DFT results

1. gaseous Ru(dmae), name: (2-dimethylaminoethoxo)ruthenium: ωB97M-V//ωB97X-D3(BJ) Ru 5s weight in the excess-electron MO of the relaxed anion 71 %, proportion of the added electron's orbital lying outside the occupied shells of the free atoms at the optimized anion geometry 19 %, √⟨r²⟩ of the excess-electron orbital at the anion's equilibrium structure 2.5 angstrom